DFT results

clean (111) facet of Cu, bis(cyclopentadienyl)ruthenium adsorbed, in-plane cell area 0.88 nm² / transition-state theory on optB88-vdW//r2SCAN+rVV10 (remark: not checked against measurements) / Arrhenius parameter E_a of molecular desorption at 250 °C 0.58 eV / common logarithm of k_des in s⁻¹ for the molecularly adsorbed species leaving intact at 150 °C 8.9 / common logarithm of k_des in s⁻¹ for the molecularly adsorbed species leaving intact at 250 °C 10.2 / common logarithm of k_des in s⁻¹ for the molecularly adsorbed species leaving intact at 350 °C 11.1 / common logarithm of k_des in s⁻¹ for the molecularly adsorbed species leaving intact at 450 °C 11.7